formula, symmetry, method, E_form [eV per atom]
KTa4Si8N16, P-6m2, r2SCAN meta-GGA, -1.22